r2SCAN gives a dilute As solute in WGe2 [Pnma] (remark: it replaces Ge) an enthalpy of dissolution per solute atom at saturation of 0.28 eV and a solute-induced volume change of 0.6 Å³ per solute atom. r2SCAN gives a dilute Si solute in Hf6CO [P-31c] (remark: it replaces O) an enthalpy of dissolution per solute atom at saturation of 3.00 eV and a solute-induced volume change of 17.4 Å³ per solute atom. r2SCAN predicts that a single copper impurity atom in cubic perovskite SrNbO3 (remark: it replaces Nb) has an enthalpy of dissolution per solute atom at saturation of 2.53 eV and a solute-induced volume change of -0.9 Å³ per solute atom. r2SCAN predicts that a dilute O substitutional on S in Sc4SeS2 [R-3m] has an enthalpy of dissolution per solute atom at saturation of 1.02 eV and a solute-induced volume change of -13.6 Å³ per solute atom. r2SCAN predicts that a single vanadium impurity atom in C49 zirconium disilicide (remark: it replaces Zr) has an enthalpy of dissolution per solute atom at saturation of 1.40 eV, a solute-induced volume change of -8.7 Å³ per solute atom and a μ_solute of 0.8 μ_B. r2SCAN predicts that a single tin impurity atom in L10 MnPd (remark: it replaces Mn) has an enthalpy of dissolution per solute atom at saturation of 0.75 eV and a solute-induced volume change of 7.7 Å³ per solute atom. r2SCAN gives a single silicon impurity atom in Pt7Cu [Fm-3m] (remark: it replaces Pt) an enthalpy of dissolution per solute atom at saturation of 1.14 eV and a solute-induced volume change of -3.2 Å³ per solute atom. r2SCAN gives a single aluminum impurity atom in Chevrel-phase Mo3S4 (remark: it replaces Mo) an enthalpy of dissolution per solute atom at saturation of 1.74 eV and a solute-induced volume change of 3.6 Å³ per solute atom.